DD-RSH-CAM gives AlGa2InP4 (P-42m) a calculated band-gap energy of 2.33 eV.

DFT-r2SCAN gives Al2AgAsSe2 (I-4m2) an electron effective mass of 0.19 m_e.

PET-OMat-S (machine-learned potential) predicts that TiAgCu4 (F-43m) (remark: without LO-TO splitting) has a highest phonon wavenumber at q = 0 (without LO–TO splitting) of 350 1/cm.

DFT-r2SCAN gives MoZnN2 (P6_3mc) (ε_biax = +3% in the (10-10) plane) (remark: without LO-TO splitting) a highest phonon wavenumber at q = 0 (without LO–TO splitting) of 787 1/cm.

DFT-r2SCAN predicts that CuPd3 (Pmmm) has a calculated band-gap energy of 0.00 eV.

DFT-HSE06 gives CdSiF6 (R-3) (remark: doubtful: it includes the strain energy of another functional's geometry) an E_f of -2.98 eV/atom.

MACE-MPA-0 (machine-learned potential) predicts that SrPbHf2O6 (Imm2) has a cell volume per atom of 14.1 A^3/atom.

PBEsol+SOC gives In3Ag2Ir (P2/m) (remark: doubtful: it includes the strain energy of another functional's geometry) an E_f of 0.07 eV/atom.